{"compound": "BaGeAs2", "space_group": "I-42d", "method": "LDA", "remark": "doubtful: it includes the strain energy of another functional's geometry", "E_form [eV per atom]": -0.6}
{"compound": "GdNi2", "space_group": "Fd-3m", "system": "substitutional La on the Gd site, site fraction 1/8", "method": "LDA+U+SOC", "electronic DOS in a window of about ±0.4 eV centered on the Fermi energy [states/eV per atom]": 0.628, "total spin moment per cell [Bohr magnetons]": 49.47, "largest single-site spin moment (m_max) [Bohr magnetons]": 6.905, "maximum absolute site-resolved orbital moment m_orb [Bohr magnetons]": 0.009}
{"compound": "Ni3GeSe4(100)", "space_group": "I-42m", "system": "10.7 Å thick film", "method": "PBEsol", "surface energy γ [J/m²]": 0.6}
{"compound": "Pb4S2SeTe", "space_group": "R-3m", "method": "r2SCAN", "remark": "doubtful", "electron band mass [mₑ]": 0.16}
{"compound": "Sc2C3N6", "space_group": "R32", "method": "r2SCAN+rVV10", "hole conductivity effective mass (directional harmonic mean) [mₑ]": 0.915}
{"compound": "InSbTe2", "space_group": "R3m", "system": "(11-20) surface, 8.6 Å film", "method": "PET-OMat-S (machine-learned potential)", "surface energy γ [J/m²]": 0.2}
{"compound": "TiNbW2Al12", "space_group": "Pmmm", "system": "neutral missing Al atom (site 1 of 6), simulation box of 32 atoms", "method": "MS-B86bl", "electronic DOS in a window of about ±0.4 eV centered on the Fermi energy [states/eV per atom]": 0.231}
{"compound": "ThNiSi(110)", "space_group": "I4_1md", "system": "5.7 Å thick film", "method": "r2SCAN", "surface energy γ [J/m²]": 1.6}
{"compound": "In3Al2P5", "space_group": "C2", "system": "(100) surface, 4.5 Å film", "method": "r2SCAN", "surface energy γ [J/m²]": 1.1}
{"compound": "CaCo2Sn2(100)", "space_group": "I4/mmm", "system": "8.3 Å thick film", "method": "vdW-DF-cx+SOC", "electronic DOS in a window of about ±0.2 eV centered on the Fermi energy [states/eV per atom]": 0.959, "largest single-site spin moment (m_max) [Bohr magnetons]": 1.390, "maximum absolute site-resolved orbital moment m_orb [Bohr magnetons]": 0.117}
{"compound": "ZrPdSn", "space_group": "Pnma", "system": "(001) surface, 11.8 Å film", "method": "vdW-DF2", "electronic DOS in a window of about ±0.2 eV centered on the Fermi energy [states/eV per atom]": 0.798}
{"compound": "tetra-auricupride (AuCu)", "system": "substitutional Sc on the Cu site, site fraction 1/16", "method": "r2SCAN", "electronic DOS in a window of about ±0.4 eV centered on the Fermi energy [states/eV per atom]": 0.299}
{"compound": "MgHgZn2S4", "space_group": "I-42m", "system": "substitutional Se on the S site, site fraction 1/16", "method": "optB88-vdW", "computed largest energy gap near the Fermi level [eV]": 1.667, "computed energy separation between the highest filled and lowest empty states [eV]": 1.667}
{"compound": "Tl2ReCl2Br4(001)", "space_group": "C2/m", "system": "11.8 Å thick film", "method": "HSE06", "remark": "not the ground state", "ionization potential [eV]": 6.7}
{"compound": "ZrTi4N2", "space_group": "R-3m", "system": "neutral Zr-on-Ti antisite defect (site 1 of 2), simulation box of 28 atoms", "method": "PBEsol", "electronic DOS in a window of about ±0.4 eV centered on the Fermi energy [states/eV per atom]": 0.875}
{"compound": "HfSn4S9Se", "system": "neutral Se-on-S antisite (site 3 of 9) in a sheet, 30-atom cell", "method": "N12-SX", "electron affinity [eV]": 5.3}
{"compound": "MgPd4Sb", "space_group": "C2/m", "system": "neutral Sb-on-Pd antisite defect (next to 3 Mg, 7 Pd and 2 Sb), simulation box of 36 atoms", "method": "TM", "electronic DOS in a window of about ±0.4 eV centered on the Fermi energy [states/eV per atom]": 0.385}
{"compound": "Zn2WMoN4", "space_group": "P-6m2", "method": "HSE06", "computed minimum direct band gap [eV]": 2.340}
{"compound": "Ta2Pd", "space_group": "Fmmm", "method": "r2SCAN", "lattice parameter along the a axis [Å]": 3.642, "length of lattice vector b [Å]": 4.291, "lattice parameter c [Å]": 12.86, "ρ [g/cc]": 15.48, "mean nearest-neighbor separation [Å]": 2.779, "shortest interatomic distance [Å]": 2.779}
{"compound": "CdO", "space_group": "P6_3mc", "system": "neutral H interstitial, simulation box of 32 atoms", "method": "PBEsol", "computed energy separation between the highest filled and lowest empty states [eV]": 0.000}
{"compound": "Mg3Y2Co2", "space_group": "P2/m", "method": "HSE06", "V/N [Å³/atom]": 21}
{"compound": "In2GaP3", "space_group": "R3", "system": "neutral P vacancy (site 1 of 4), 24-atom cell, from the pure elements", "method": "HSE06", "remark": "doubtful: it includes the strain energy of another functional's geometry", "formation energy [eV]": 2.7}
{"compound": "K2LaBiSe4", "space_group": "P2/m", "method": "HSE06", "remark": "doubtful", "electron band mass [mₑ]": 0.30}
{"compound": "Zr5C3Sn2", "space_group": "C2/m", "system": "B substituting for C (site 2 of 2), 1 in 9", "method": "PET-OMat-S (machine-learned potential)", "energy of substitution [eV]": 0.9}